Compound	Symmetry	System	Theory	Remark	Calculated band gap [eV]
Ba2Cu6P3(10-10) slab	P-62m	slab thickness = 20.0 Å	HSE06	-	0.0
Zn4Al3InN4O4	P1	-	N12-SX	-	3.1
Mg4Ag6InHg	P2/m	-	HSE06	-	0.0
ordered Zr0.4Ti0.6N(010) slab	Immm	slab thickness = 8.8 Å	HISS	-	0.0
NbCoAl	Pnma	(010) surface, 7.7 Å film	HSEsol	-	0.0
LaFe2Si	R3m	(11-20) surface, 5.9 Å film	r2SCAN	-	0.0
ordered Sn0.75Ge0.25O2	Immm	-	HSEsol	-	2.8
Ca6Sn2O(111) slab	Fm-3m	slab thickness = 11.2 Å	TASK	-	0.0
Ga2Al3AsSb4	Cm	(010) surface, 6.4 Å film	rMS-RPBEl	-	0.2
PtPdNi2	R3m	(11-20) surface, 5.3 Å film	HSE06	-	0.0
V2IrTe6	C2/m	(010) surface, 5.9 Å film	PBEsol	-	0.0
TiNiSnS3	P21/m	-	vdW-DF2	-	0.0
FeSn4	P4/mcc	-	HSE06	-	0.0
Mg3Pt2PdGa3(10-10) slab	P-62m	slab thickness = 6.0 Å	HSE06	-	0.0
CdI2-type VBr2	-	sheet, 2L	rVV10	not the ground state	1.2
YSeO3F	P21/m	-	PBE0	-	6.3
VCr3Fe5	Imm2	-	r2SCAN	doubtful	0.0
MgHfO3	R-3	-	r2SCAN0	-	8.0
ordered Mg0.25Zn0.5Cd0.25O	Pmmm	-	HSE03	-	2.0
CsZnBr3(001) slab	C2/m	slab thickness = 11.6 Å	TPSS	-	4.4
Zn5Se2Te3	Imm2	-	PBEsol	-	0.9
MgY2Cu2(100) slab	P4/mbm	slab thickness = 3.8 Å	HSE06	-	0.0
Ag3AuS2	Ibam	(010) surface, 19.0 Å film	LDA	-	0.9
AgBO2	C2/c	(100) surface, 8.7 Å film	HSE06	-	2.7